Calculated properties

rev-vdW-DF2 predicts that SiH2I2* → SiHI2* + H* on NiSi2(111), Si-terminated, 7.8 CO nm⁻² precoverage (1.15 nm² cell) (remark: this method missed its lab check on clean surfaces' barriers; the layer has a lower arrangement that the search missed; the surface itself rearranges; counts from the reactant's rearranged layer; the top may be too high, as its layer is in a higher form than the reactant's; the layer is metastable; it binds differently on the clean surface) has a coverage-induced shift of the transition-state energy from its clean-surface value, both relative to the gas phase of 0.36 eV.
r2SCAN+rVV10//rev-vdW-DF2 gives the reaction Rh(hfac)(CO)2* → Rh(CO)2* + hfac* on Rh(111) precovered with 10.2 Si per nm² (1.57 nm² cell, hfac: hexafluoroacetylacetonate) (remark: the same calculation in rev-vdW-DF2 missed its lab check on clean surfaces' barriers; the slab's lower magnetic state isn't used; it binds differently on the clean surface) a coverage-induced shift of the transition-state energy from its clean-surface value, both relative to the gas phase of -0.19 eV.
RPBE//rev-vdW-DF2 gives the reaction Ir(cod)(Cp)* → Ir(Cp)* + cod* on Ir(111) precovered with 5.6 NH per nm² (1.61 nm² cell, cod: 1,5-cyclooctadiene) (remark: the layer has a lower arrangement that the search missed; the search may have missed a lower arrangement of the layer; DFT didn't follow the whole path; it binds differently on the clean surface; the clean surface's value is doubtful) a coverage-induced shift of the transition-state energy from its clean-surface value, both relative to the gas phase of -0.32 eV.
rev-vdW-DF2 gives MoF6(ads) → MoF5(ads) + F(ads) on Mo3Si(110) (Si termination, H precoverage 14.8 nm⁻²) (1.35 nm² cell) (remark: this method missed its lab check on clean surfaces' barriers; it binds differently on the clean surface) a coverage-induced shift of the transition-state energy from its clean-surface value, both relative to the gas phase of -0.08 eV.
RPBE//rev-vdW-DF2 predicts that HCOOH(ads) → HCOO(ads) + H(ads) on Me-amd-precovered (3.1 nm⁻²) Ru(0001) (1.59 nm² cell, Me-amd: N,N'-dimethylacetamidinate) (remark: it binds differently on the clean surface; the clean surface's cell may differ in width) has a coverage-induced shift of the transition-state energy from its clean-surface value, both relative to the gas phase of 0.88 eV.
r2SCAN+rVV10//rev-vdW-DF2 gives the reaction MoOF4* → MoF4* + O* on Mo(110) precovered with 10.7 CO per nm² (1.12 nm² cell) (remark: the same calculation in rev-vdW-DF2 missed its lab check on clean surfaces' barriers; the barrier may be far too high, as the path may not begin at the reactant's lowest pose; the saddle has no imaginary mode on a rigid slab; it binds differently on the clean surface) a coverage-induced shift of the transition-state energy from its clean-surface value, both relative to the gas phase of 3.27 eV.
rev-vdW-DF2 predicts that the elementary step SiCl4* → SiCl3* + Cl* on CoSi(100) (Co/Si termination, Si precoverage 13.7 nm⁻²) (1.17 nm² cell) (remark: this method missed its lab check on clean surfaces' barriers; the saddle is mainly another motion than the bond's breaking; it binds differently on the clean surface) has a coverage-induced shift of the transition-state energy from its clean-surface value, both relative to the gas phase of 0.22 eV.
optB88-vdW//rev-vdW-DF2 gives the reaction H2* → 2 H* on Al-terminated γ-TiAl(110) precovered with 7.3 I per nm² (1.37 nm² cell) (remark: the same calculation in rev-vdW-DF2 missed its lab check on clean surfaces' barriers; the surface itself rearranges; counts from the reactant's rearranged layer; the search may have missed a lower arrangement of the layer; may include a further rebuilding of the surface; the saddle is mainly another motion than the bond's breaking; it binds differently on the clean surface) a coverage-induced shift of the transition-state energy from its clean-surface value, both relative to the gas phase of -0.06 eV.
rev-vdW-DF2 gives the reaction Ni(CH2CHCH2)(Cp)* → Ni(CH2CHCH)(Cp)* + H* on Ni/Si-terminated NiSi(111) precovered with 4.3 I per nm² (1.16 nm² cell) (remark: this method missed its lab check on clean surfaces' barriers; the layer rearranges into a higher form than its reference, and a lower one may exist; the clean surface was searched harder than the layer; it binds differently on the clean surface) a coverage-induced shift of the transition-state energy from its clean-surface value, both relative to the gas phase of 0.88 eV.
RPBE//rev-vdW-DF2 predicts that the reaction SiH3N(CH3)2* → SiH2N(CH3)2* + H* on Si-terminated IrSi(011) (axes b < a < c) precovered with 7.6 Cl per nm² (1.57 nm² cell) (remark: the layer rearranges into a higher form than its reference, and a lower one may exist; it binds differently on the clean surface; the clean surface's value is doubtful) has a coverage-induced shift of the transition-state energy from its clean-surface value, both relative to the gas phase of 2.42 eV.
r2SCAN+rVV10//rev-vdW-DF2 predicts that the reaction HF* → F* + H* on Si-terminated MnP-type RhSi(011) (axes b < a < c) precovered with 10.1 F per nm² (1.58 nm² cell) (remark: the same calculation in rev-vdW-DF2 missed its lab check on clean surfaces' barriers; the layer has a lower arrangement that the search missed; the surface itself rearranges; counts from the reactant's rearranged layer; the top may be too high, as its layer is in a higher form than the reactant's; may include a further rebuilding of the surface) has a coverage-induced shift of the transition-state energy from its clean-surface value, both relative to the gas phase of 0.24 eV.
rev-vdW-DF2 predicts that the reaction Cu(hfac)2* → Cu(CF3C(O)CC(CF3)O)(hfac)* + H* on Al-terminated θ-CuAl2(001) precovered with 2.7 C2H5 per nm² (1.83 nm² cell, hfac: hexafluoroacetylacetonate) (remark: this method missed its lab check on clean surfaces' barriers; the surface itself rearranges; a lower path, on which other bonds change too, may exist; it binds differently on the clean surface; further bonds break past the saddle) has a coverage-induced shift of the transition-state energy from its clean-surface value, both relative to the gas phase of 0.99 eV.
r2SCAN+rVV10//rev-vdW-DF2 predicts that the reaction Ti(CH3)2Cp2* → Ti(CH3)2(Cp)* + (Cp)* on Si-terminated C54-TiSi2(111) precovered with 7.7 CH3 per nm² (1.82 nm² cell) (remark: the same calculation in rev-vdW-DF2 missed its lab check on clean surfaces' barriers; the surface itself rearranges; only an estimate, as no saddle converged; it binds differently on the clean surface) has a coverage-induced shift of the transition-state energy from its clean-surface value, both relative to the gas phase of 1.56 eV.
optB88-vdW//rev-vdW-DF2 predicts that the reaction Al(CH3)* → Al* + CH3* on Al/Rh-terminated RhAl(110) precovered with 15.8 Al per nm² (1.01 nm² cell) (remark: the same calculation in rev-vdW-DF2 missed its lab check on clean surfaces' barriers) has a coverage-induced shift of the transition-state energy from its clean-surface value, both relative to the gas phase of 0.64 eV.
r2SCAN+rVV10//rev-vdW-DF2 predicts that the surface reaction CoCl2* → CoCl* + Cl* over Si-terminated CoSi2(111) with a preadsorbed Cl density of 9.0 per nm² (1.12 nm² cell) (remark: the same calculation in rev-vdW-DF2 missed its lab check on clean surfaces' barriers; the saddle has no imaginary mode on a rigid slab; the surface itself rearranges; the layer rearranges into a higher form than its reference, and a lower one may exist; may include a further rebuilding of the surface; the saddle is mainly another motion than the bond's breaking) has a coverage-induced shift of the transition-state energy from its clean-surface value, both relative to the gas phase of 2.97 eV.
RPBE//rev-vdW-DF2 predicts that Si3H8(ads) → SiH3SiHSiH3(ads) + H(ads) on NbSi2(10-12) (Si termination, I precoverage 5.2 nm⁻²) (1.53 nm² cell) (remark: the layer rearranges into a higher form than its reference, and a lower one may exist; it binds differently on the clean surface) has a coverage-induced shift of the transition-state energy from its clean-surface value, both relative to the gas phase of 1.27 eV.
rev-vdW-DF2 gives the reaction Ni(CH2CHCH2)2* → Ni(CH2CHCH2)* + CH2CHCH2* on Al/Ni-terminated NiAl(110) precovered with 12.8 Al per nm² (0.94 nm² cell) (remark: this method missed its lab check on clean surfaces' barriers; the surface itself rearranges; it binds differently on the clean surface) a coverage-induced shift of the transition-state energy from its clean-surface value, both relative to the gas phase of -1.11 eV.
rev-vdW-DF2 predicts that the reaction SiH3CH3* → CH3* + SiH3* on Ni-terminated δ-Ni2Si(100) (axes b < a < c) precovered with 13.4 Si per nm² (1.05 nm² cell) (remark: this method missed its lab check on clean surfaces' barriers; the surface itself rearranges; it binds differently on the clean surface; the clean surface's value is doubtful) has a coverage-induced shift of the transition-state energy from its clean-surface value, both relative to the gas phase of 1.98 eV.
RPBE//rev-vdW-DF2 predicts that the reaction SiCl4* → SiCl3* + Cl* on Si-terminated tetragonal MoSi2(112) precovered with 1.8 C6H6 per nm² (1.65 nm² cell) (remark: the clean surface's cell may differ in width) has a coverage-induced shift of the transition-state energy from its clean-surface value, both relative to the gas phase of 0.02 eV.
rev-vdW-DF2 predicts that the surface reaction SiH2Cl2* → SiH2Cl* + Cl* over Si-terminated TaSi2(10-12) with a preadsorbed Cl density of 9.2 per nm² (1.53 nm² cell) (remark: this method missed its lab check on clean surfaces' barriers; the layer has a lower arrangement that the search missed; the surface itself rearranges; counts from the reactant's rearranged layer; the top may be too high, as its layer is in a higher form than the reactant's; may include a further rebuilding of the surface; the layer is metastable; only an estimate, as no saddle converged; it binds differently on the clean surface) has a coverage-induced shift of the transition-state energy from its clean-surface value, both relative to the gas phase of 3.08 eV.